With r²SCAN on HSE06 geometries, we obtain for the sulfur-chlorine pair (S_Si–Cl_i) in Si (silicon) (charge 0, spin 1/2, about Cs symmetry, nucleus: Cl with 1 Si at 2.09 Å, part of the defect, 2.76 Å from the atom with the most spin) (remark: the isotropic part lacks core polarization; in a test radical the isotropic part was over 25% off the all-electron value) a Fermi contact term for ³⁵Cl of 82.5 MHz and an axial part b of the chlorine-35 hyperfine interaction (where A∥ = a + 2b) of -2.11 MHz.

With r²SCAN on HSE06 geometries, we obtain for Cl on O's site next to a vacancy of Al in α-Al2O3 in R-3c (charge -1, spin 1/2, about C1 symmetry, nucleus: Cl with 3 Al at 2.18 to 2.37 Å, part of the defect, 2.63 Å from the atom with the most spin) (remark: the isotropic part lacks core polarization; in a test radical the isotropic part was over 25% off the all-electron value) a Fermi contact term for ³⁵Cl of 49.3 MHz and an axial part b of the chlorine-35 hyperfine interaction (where A∥ = a + 2b) of 14.5 MHz.

Calculations on Cl on O's site next to a vacancy of O in monoclinic ZrO2 in P21/c (charge -2, spin 1/2, on the O site with 4 Zr at a mean 2.21 Å and the O site with 3 Zr at a mean 2.09 Å, about C1 symmetry, nucleus: Cl with 3 Zr at 2.41 to 2.59 Å and 3 O at 2.67 to 2.73 Å, part of the defect, 4.38 Å from the atom with the most spin) with PBEsol on HSE06 geometries (remark: the isotropic part lacks core polarization; in a test radical the isotropic part was over 25% off the all-electron value) yield a Fermi contact term for ³⁵Cl of -0.09 MHz and an axial part b of the chlorine-35 hyperfine interaction (where A∥ = a + 2b) of 0.28 MHz.

With r²SCAN on HSE06 geometries, we obtain for chlorine at the nitrogen position (Cl_N) in AlN (aluminum nitride) (charge -1, spin 1/2, about Cs symmetry, nucleus: Cl with 4 Al at 2.10 to 2.36 Å, part of the defect, 2.31 Å from the atom with the most spin) (remark: the isotropic part lacks core polarization; in a test radical the isotropic part was over 25% off the all-electron value) a Fermi contact term for ³⁵Cl of 4.04 MHz and an axial part b of the chlorine-35 hyperfine interaction (where A∥ = a + 2b) of 6.21 MHz.